formula, symmetry, system, functional, remark, result
TiAl, "P4/mmm, No. 123", P_i migration, RPBE on rescaled r²SCAN geometries, "not checked against measurements; run without spin, though r2SCAN would give the crystal moments", 3D migration energy barrier E_m without zero-point correction 1.59 eV; energy barrier to diffusion in 3D with zero-point vibrational energy from r2SCAN 1.56 eV
TiSi, Pnma, B migration by the interstitial mechanism, RPBE on rescaled r²SCAN geometries, not checked against measurements, 3D migration energy barrier E_m without zero-point correction 1.91 eV; energy barrier to diffusion in 3D with zero-point vibrational energy from r2SCAN 1.89 eV
Ti2AlC, "P6_3/mmc, No. 194", O_i migration, r²SCAN, not checked against measurements; reaching this path from the most stable site may cost more, 3D migration energy barrier E_m without zero-point correction 4.50 eV; 3D migration energy barrier E_m with zero-point correction 4.51 eV
IrSi, "Pnma, No. 62", N_i migration, RPBE on rescaled r²SCAN geometries, not checked against measurements; reaching this path from the most stable site may cost more, 3D migration energy barrier E_m without zero-point correction 1.41 eV; energy barrier to diffusion in 3D with zero-point vibrational energy from r2SCAN 1.37 eV
Al3Sc, "Pm-3m, No. 221", P_i migration, RPBE on rescaled r²SCAN geometries, not checked against measurements, 3D migration energy barrier E_m without zero-point correction 1.55 eV; energy barrier to diffusion in 3D with zero-point vibrational energy from r2SCAN 1.55 eV
Ni, Fm-3m, "O migration by the interstitial mechanism, ferromagnetic", r²SCAN on rescaled RPBE geometries, the same calculation in RPBE missed its lab check on diffusivities; this functional tends to overestimate metals' moments, 3D migration energy barrier E_m without zero-point correction 0.57 eV; E_m for 3D diffusion (incl. RPBE ZPE) 0.56 eV
Ru, "P6_3/mmc, No. 194", O_i migration, r²SCAN, this method missed its lab check on diffusivities; reaching this path from the most stable site may cost more, 3D migration energy barrier E_m without zero-point correction 1.45 eV; 3D migration energy barrier E_m with zero-point correction 1.41 eV
Pd, "Fm-3m, No. 225", S_i migration, r²SCAN, "not checked against measurements; run without spin, though r2SCAN would give the crystal moments", 3D migration energy barrier E_m without zero-point correction 1.10 eV; 3D migration energy barrier E_m with zero-point correction 1.08 eV
AuAl2, "Fm-3m, No. 225", Cl_i migration, r²SCAN, not checked against measurements; the barrier differs much at the rougher settings that chose the path; reaching this path from the most stable site may cost more, 3D migration energy barrier E_m without zero-point correction 0.34 eV; 3D migration energy barrier E_m with zero-point correction 0.35 eV
RuAl, "Pm-3m, No. 221", P_i migration, r²SCAN+rVV10 on rescaled r²SCAN geometries, not checked against measurements, 3D migration energy barrier E_m without zero-point correction 0.34 eV; energy barrier to diffusion in 3D with zero-point vibrational energy from r2SCAN 0.31 eV
MoC, "P-6m2, No. 187", H_i migration, r²SCAN, "not checked against measurements; one hop wasn't confirmed by a DFT saddle, so a barrier may be higher", 3D migration energy barrier E_m without zero-point correction 1.17 eV; 3D migration energy barrier E_m with zero-point correction 1.18 eV
Ir, "Fm-3m, No. 225", S_i migration, r²SCAN+rVV10 on rescaled r²SCAN geometries, "not checked against measurements; the small cell strains the interstitial, raising its energy; the small cell strains the saddle, raising its energy", 3D migration energy barrier E_m without zero-point correction 1.91 eV; energy barrier to diffusion in 3D with zero-point vibrational energy from r2SCAN 1.89 eV
VN, "P-6m2, No. 187", H_i migration, PBEsol on rescaled r²SCAN geometries, not checked against measurements, 3D migration energy barrier E_m without zero-point correction 1.80 eV; energy barrier to diffusion in 3D with zero-point vibrational energy from r2SCAN 1.82 eV
TaN, P-6m2, O migration by the interstitial mechanism, r²SCAN, not checked against measurements; a lower path may have been missed, 3D migration energy barrier E_m without zero-point correction 5.04 eV; 3D migration energy barrier E_m with zero-point correction 4.98 eV
TiAl3, "I4/mmm, No. 139", B_i migration, r²SCAN, not checked against measurements, 3D migration energy barrier E_m without zero-point correction 2.02 eV; 3D migration energy barrier E_m with zero-point correction 2.00 eV
RhAl, "Pm-3m, No. 221", H_i migration, RPBE on rescaled r²SCAN geometries, not checked against measurements, 3D migration energy barrier E_m without zero-point correction 0.35 eV; energy barrier to diffusion in 3D with zero-point vibrational energy from r2SCAN 0.36 eV
Pt, Fm-3m, O migration by the interstitial mechanism, r²SCAN+rVV10 on rescaled r²SCAN geometries, "the same calculation in r2SCAN missed its lab check on diffusivities; run without spin, though r2SCAN would give the crystal moments", 3D migration energy barrier E_m without zero-point correction 1.67 eV; energy barrier to diffusion in 3D with zero-point vibrational energy from r2SCAN 1.63 eV
NbN, P-6m2, H migration by the interstitial mechanism, r²SCAN+rVV10 on rescaled r²SCAN geometries, not checked against measurements, 3D migration energy barrier E_m without zero-point correction 2.25 eV; energy barrier to diffusion in 3D with zero-point vibrational energy from r2SCAN 2.26 eV
Ni3Al, "Pm-3m, No. 221", B_i migration, r²SCAN, "not checked against measurements; run without spin, though r2SCAN would give the crystal moments", 3D migration energy barrier E_m without zero-point correction 2.51 eV; 3D migration energy barrier E_m with zero-point correction 2.47 eV
Ta2AlC, "P6_3/mmc, No. 194", H_i migration, RPBE on rescaled r²SCAN geometries, not checked against measurements, 3D migration energy barrier E_m without zero-point correction 2.46 eV; energy barrier to diffusion in 3D with zero-point vibrational energy from r2SCAN 2.56 eV
Ni2Al3, "P-3m1, No. 164", H_i migration, r²SCAN+rVV10 on rescaled r²SCAN geometries, not checked against measurements, 3D migration energy barrier E_m without zero-point correction 0.67 eV; energy barrier to diffusion in 3D with zero-point vibrational energy from r2SCAN 0.64 eV
W, "Pm-3n, No. 223", F_i migration, r²SCAN, not checked against measurements, 3D migration energy barrier E_m without zero-point correction 0.59 eV; 3D migration energy barrier E_m with zero-point correction 0.58 eV
NiAl, "Pm-3m, No. 221", H_i migration, RPBE on rescaled r²SCAN geometries, not checked against measurements, 3D migration energy barrier E_m without zero-point correction 0.49 eV; energy barrier to diffusion in 3D with zero-point vibrational energy from r2SCAN 0.50 eV
ZrN, "Fm-3m, No. 225", F_i migration, r²SCAN, not checked against measurements, 3D migration energy barrier E_m without zero-point correction 1.79 eV; 3D migration energy barrier E_m with zero-point correction 1.76 eV
Co, "Fm-3m, No. 225", "H_i migration, FM spin configuration", r²SCAN on rescaled RPBE geometries, the same calculation in RPBE missed its lab check on activation energies; this functional tends to overestimate metals' moments, 3D migration energy barrier E_m without zero-point correction 0.57 eV; E_m for 3D diffusion (incl. RPBE ZPE) 0.61 eV
TiN, "Fm-3m, No. 225", B_i migration, RPBE on rescaled r²SCAN geometries, not checked against measurements, 3D migration energy barrier E_m without zero-point correction 1.06 eV; energy barrier to diffusion in 3D with zero-point vibrational energy from r2SCAN 1.05 eV
CuAl2, "I4/mcm, No. 140", N_i migration, r²SCAN+rVV10 on rescaled r²SCAN geometries, not checked against measurements, 3D migration energy barrier E_m without zero-point correction 2.74 eV; energy barrier to diffusion in 3D with zero-point vibrational energy from r2SCAN 2.71 eV
IrO2, "P4_2/mnm, No. 136", H_i migration, RPBE on rescaled r²SCAN geometries, not checked against measurements, 3D migration energy barrier E_m without zero-point correction 1.66 eV; energy barrier to diffusion in 3D with zero-point vibrational energy from r2SCAN 1.58 eV
Rh, "Fm-3m, No. 225", He_i migration, r²SCAN, not checked against measurements, 3D migration energy barrier E_m without zero-point correction 0.15 eV; 3D migration energy barrier E_m with zero-point correction 0.11 eV
Ti, "P6_3/mmc, No. 194", C_i migration, PBEsol on rescaled r²SCAN geometries, the same calculation in r2SCAN missed its lab check on diffusivities, 3D migration energy barrier E_m without zero-point correction 1.95 eV; energy barrier to diffusion in 3D with zero-point vibrational energy from r2SCAN 1.91 eV
TiSi2, "Cmcm, No. 63", H_i migration, r²SCAN, not checked against measurements, 3D migration energy barrier E_m without zero-point correction 0.79 eV; 3D migration energy barrier E_m with zero-point correction 0.76 eV
NiSi, "Pnma, No. 62", "F_i migration, F kicks out Si and takes its lattice site en route", r²SCAN+rVV10 on rescaled r²SCAN geometries, not checked against measurements, 3D migration energy barrier E_m without zero-point correction 0.80 eV; energy barrier to diffusion in 3D with zero-point vibrational energy from r2SCAN 0.77 eV